| Formula | Space group | Theory | Result |
|---|---|---|---|
| BiAg2O3 | Pnn2, No. 34 | r2SCAN meta-GGA | density 8.59 g/cm³; energy above competing phases -3 meV/atom; cohesive energy 3.38 eV/atom |
| Cu2Sr3Si3 | Amm2, No. 38 | r2SCAN meta-GGA | density 3.80 g/cm³; energy above competing phases 142 meV/atom; cohesive energy 3.71 eV/atom; states at Fermi level 0.40 per eV per atom |
| zinc-blende Ge0.5Si0.5 | - | r²SCAN+rVV10 | density 3.95 g/cm³; energy above competing phases 13 meV/atom; cohesive energy 4.43 eV/atom |
| ordered Hf0.25Zr0.75N | R-3m, No. 166 | r2SCAN meta-GGA | density 8.83 g/cm³; energy above competing phases 33 meV/atom; cohesive energy 7.25 eV/atom; states at Fermi level 0.30 per eV per atom |